Computed values

W₂NaO₆ (P4/mmm) by DFT-PBE => density 7.01 g/cm³, energy above competing phases 0 meV/atom, cohesive energy 6.24 eV/atom, states at Fermi level 0.16 per eV per atom
KPS₃ (R3m) by DFT-HSE06 => calculated least direct gap 3.53 eV